Simulation summary

Crystal, Symmetry, System, Theory, Remark, Total magnetic moment per cell [μB], Maximum spin magnetic moment on a single atom [μB]
Co₂GeSi, "R3, no. 146", "Zn at the Ge position (Zn_Ge) (site 2 of 2), 1 in 8", r²SCAN+rVV10, "doubtful: the moment doesn't fit the electron count, so bands are partly filled on this k-mesh", 3.859, 0.842
M-type gadolinium tantalate, -, "Sc at the Gd position (Sc_Gd), 1 in 4", GGA-PBEsol, -, 21, 6.864
Cs2KMoF6, Fm-3m, "Ra substituting for Cs, 1 in 6", GGA-PBEsol, doubtful: the cell isn't fully relaxed, 8, 1.866
NaFeSO₄F, "P1̄, no. 2", "H at the O position (H_O) (site 4 of 4), 1 in 16", r²SCAN, -, 1, 3.499